Co2Al2Si (P-3m1), [0001] axis strained uniaxially by +2% by MACE-MPA-0 (machine-learned potential) (remark: without LO-TO splitting) -> highest phonon wavenumber at q = 0 (without LO–TO splitting) 344 1/cm
MnC2N2SeS (Cm) by r2SCAN+rVV10 (remark: not the ground state; without LO-TO splitting) -> highest phonon wavenumber at q = 0 (without LO–TO splitting) 2153 1/cm
GaCl (C2/m) by HSE06+D3 (remark: without LO-TO splitting) -> highest phonon wavenumber at q = 0 (without LO–TO splitting) 321 1/cm
MnFeZn4 (P4/mmm), [100] axis strained uniaxially by -0.8% by PBEsol (remark: without LO-TO splitting) -> highest phonon wavenumber at q = 0 (without LO–TO splitting) 253 1/cm